crystal, symmetry, theory, bandwidth of hyperbolic dispersion [eV], mean imaginary part of the interband dielectric function from 800 to 2500 nm
Al2GaMg6, C2/c, r²SCAN, 0.00, 89
Cu2BaSi, Pmmn, r²SCAN, 0.00, 23
ScZr4Se8, R-3m, r²SCAN, 0.30, 3.6
Ba2LaCu6, P6/mmm, r²SCAN, 0.00, 29
Pd3Se2, Cmcm, r²SCAN, 0.00, 42
ErCuAl, P-62m, r²SCAN, 0.00, 32
Bi6SnIn2Ba3, P-3m1, r²SCAN+rVV10, 0.00, 32
BiPt8Ca3, R3m, r²SCAN, 0.00, 44
SnGa4Ag3Ca2, P-4m2, r²SCAN, 0.00, 33
Co2Fe3, P4/mmm, r²SCAN, 0.00, 22
SnAu3Sr4, Pmm2, r²SCAN, 0.00, 24
RuMg2La2, I4/mmm, r²SCAN, 0.00, 39
AuPd14Nb, P4/mmm, r²SCAN, 0.00, 65
SrAuCd, Pnma, r²SCAN, 0.00, 33
Au4Cu2La3, C2/m, r²SCAN, 0.00, 40
Cu5TiSc4, P4/mmm, r²SCAN, 0.00, 26
MoSc6As2, P-62m, r²SCAN, 0.00, 29
SrNiAgGe, P4/nmm, r²SCAN, 0.00, 24
Ni9LaSi3, C2/m, r²SCAN, 0.00, 49
Sn3Zn3Y2, Pmmm, r²SCAN, 0.00, 42
Zn2Ni3La2, C2/m, r²SCAN, 0.00, 42
GaInAuCa, Cmc21, r²SCAN, 0.00, 33
La3Y2Ag3, Immm, r²SCAN, 0.00, 35
GaNiV4, Cmmm, r²SCAN, 0.00, 48
Y3Al11, Immm, r²SCAN, 0.00, 58
Y5As4Te, Immm, r²SCAN+rVV10, 0.00, 1.9
In5ScCa4, P4/mmm, r²SCAN, 0.00, 25
Mg4Ni5Sn6, R3m, r²SCAN, 0.00, 18
Bi3In12Mg, P4/mmm, r²SCAN, 0.00, 100
Ag7Mg2, Cmcm, r²SCAN, 0.00, 27
InCuPt, P4/nmm, r²SCAN, 0.00, 48
PtPd4Mn, Cmmm, r²SCAN, 0.00, 48